Simulation summary

a (010)-oriented MnRh6Al5 surface (space group Cmmm) (film thickness 6.3 Å) was studied in LDA, where its magnetic moment equals 0.34 μ_B/atom.
C substituting for S in 1T-NbS2 (space group P-3m1) (12.5% C) was studied in HSE06, where its N(E) within ~0.4 eV of EF equals 0.276 states/eV per atom.
Ru substituting for Nb (site 2 of 2) in NbSe2 (space group P63/mmc) (1 in 16) was studied in r²SCAN+D3(BJ), where its N(E) within ~0.4 eV of EF equals 0.491 states/eV per atom.
A neutral As vacancy (site 2 of 2) in YScAs2O8 (space group I-4m2) (36-atom cell) was studied in PBEsol, where its net magnetic moment of the simulation cell (spin only) equals 1 Bohr magnetons and its max. atomic spin moment ms equals 0.213 Bohr magnetons.
Within BEEF-vdW, the (100) surface of Fr2MoOCl5 (space group I4mm) (7.3 Å film) is found to have an ionization energy of 5.76 eV.
Within r²SCAN, a neutral Pt vacancy (next to 7 Ni and 5 Pt) in Pt7Ni5 (space group P2/m) (24-atom cell) is found to have a mean outward relaxation of the nearest neighbours around the defect of -0.044 Å and a largest displacement magnitude among host-lattice atoms of 0.165 Å.
a (110)-oriented Sc2IrPt surface (space group P4/mmm) (film thickness 9.1 Å) was studied in LDA, where its work function Φ equals 3.86 eV.
Within PBEsol, the Te_As defect (next to 1 Al and 3 Ga) in Ga2Al4N3As3 (space group P3m1) (1/9 substitution) is found to have a substitution energy of 1.27 eV.
A neutral Mg-on-Ge antisite (8-fold site) in BaMg4Ge3 (space group P4/mmm) (32-atom cell, from the pure elements) was studied in PET-MAD-S 1.6 (machine-learned potential), where its E_form equals 2.72 eV.
Within PBEsol, the Bi_Zn defect in ZnAl2GeN4 (space group I-42m) (1/5 substitution) (remark: doubtful) is found to have a net magnetic moment of the simulation cell (spin only) of 0.255 Bohr magnetons and a max. atomic spin moment ms of 0.019 Bohr magnetons.
Within LDA, a sheet of SiP (space group R-3m) (2 layers) is found to have a CBM depth below vacuum of 4.48 eV.
Within r²SCAN, Ti3VN4 (space group Cmmm) is found to have a N(E) within ~0.4 eV of EF of 0.479 states/eV per atom.
Within SCAN+rVV10, a (100)-oriented CsSrBi surface (space group P4/nmm) (film thickness 11.4 Å) is found to have a theoretical minimum direct band gap of 0.979 eV.
Within HSE06, CsKNa2Te2 (space group P-3m1) is found to have an a of 5.389 Å, a length of lattice vector c of 9.031 Å, a ρ of 3.460 g/cm³, a mean NN distance of 3.345 Å and a minimum atomic pair distance r_min of 3.144 Å.
Within PBEsol, the Sr_K defect in KReO4 (space group C2/c) (1/4 substitution) is found to have a substitution energy of -1.21 eV.
Within HSE06, a (11-20)-oriented slab of In3Te2 (approx. thickness 9 Å, Sc instead of the outermost In) is found to have an ionization energy of 4.27 eV.
Within HSE06, the Va_In⁰ defect (next to 1 Co and 8 In) in CoIn8 (space group P31m) (supercell of 27 atoms) is found to have a N(E) within ~0.4 eV of EF of 0.431 states/eV per atom.
Within r²SCAN, the Va_Zn⁰ defect (site 2 of 5) in RhZn15 (space group P312) (48-site supercell, μ_Rh at the Rh-rich limit) is found to have an E_form of 0.08 eV.
Within PBEsol+SOC, a (10-11)-oriented LaAl2C2 surface (space group P-3m1) (film thickness 11.0 Å) is found to have a theoretical bandgap energy of 0.00 eV.
The Va_Co⁰ defect (next to 6 Co, 2 Mo, 1 Ni and 3 Ta) in Ta2MoCo8Ni (space group P3m1) (relative to the pure elements, supercell of 36 atoms) was studied in PET-OMat-S (machine-learned potential), where its E_form equals 1.30 eV.
The S_i⁰ defect in RbHS (space group Cmcm) (supercell of 24 atoms) was studied in LAK, where its theoretical largest energy gap near the Fermi level equals 3.216 eV and its theoretical electronic gap between occupied and empty levels equals 3.216 eV.
A neutral Ge-on-Si antisite in La2Ni2GeSi (space group P4mm) (24-atom cell, from the pure elements) was studied in PET-OMat-S (machine-learned potential), where its E_form equals 0.01 eV.
Within HSE06+D3, a 2D sheet of TiSn2S2Se4 (space group C2/m) (1-layer slab) is found to have a theoretical minimum direct band gap of 1.202 eV.
The Zr_W defect in WAlO4 (space group Cmmm) (1/4 substitution) was studied in PBEsol (remark: doubtful: the cells may differ in a second way, such as a distortion that only some of them made, so their differences needn't come from the stated change), where its N(E) within ~0.4 eV of EF equals 0.017 states/eV per atom.
Within PBEsol, the (11-20) surface of La2LuScO6 (space group P3m1) (7.4 Å film) is found to have a surface energy of 0.93 J/m².
a (100)-oriented Pt2CuAl surface (space group I4/mmm) (film thickness 9.9 Å) was studied in HSE06, where its theoretical bandgap energy equals 0.00 eV.
a (100)-oriented Hf2Ga2Al surface (space group Fdd2) (film thickness 7.0 Å) was studied in HSE06 (remark: doubtful: it includes the strain energy of another functional's geometry), where its surface energy equals 1.80 J/m².
Within r²SCAN0, the Va_Co⁰ defect in Sr2CoZnO2Se2 (space group Cm) (supercell of 32 atoms) (remark: doubtful: the moment doesn't fit the electron count, so bands are partly filled on this k-mesh) is found to have a theoretical largest energy gap near the Fermi level of 2.643 eV, a theoretical electronic gap between occupied and empty levels of 0.000 eV, a net magnetic moment of the simulation cell (spin only) of 2.5 Bohr magnetons and a max. atomic spin moment ms of 2.446 Bohr magnetons.
a (10-10)-oriented Mn2Rh3Sb surface (space group P-3m1) (film thickness 3.8 Å) was studied in PBEsol, where its mean NN distance equals 2.498 Å, its slab thickness between the outermost nuclei equals 2.486 Å and its minimum atomic pair distance r_min equals 2.436 Å.
Within r²SCAN, Mg2In2La2PtLi (space group P1) (remark: doubtful: the cell and its end members may not have kept one structure) is found to have a ΔE_mix vs. Amm2 Mg4La2PtLi and Amm2 In4La2PtLi of -49.47 meV per atom.
a (110)-oriented GaAl2P3 surface (space group C222_1) (film thickness 5.2 Å) was studied in HISS, where its ionization energy equals 6.54 eV.
Ta8AgAu3 (space group P1) was studied in HSE06, where its N(E) within ~0.4 eV of EF equals 0.608 states/eV per atom.